Simulation summary

According to r2SCAN with the gap of HSE06, with independent particles, LiSrPbReO6 in R3 (gap: HSE06, wavelength: 288, period: 116, width: 35, height: 174) has an index of refraction of the film at 288 nm of 2.80 and a film k at 288 nm of 1.77.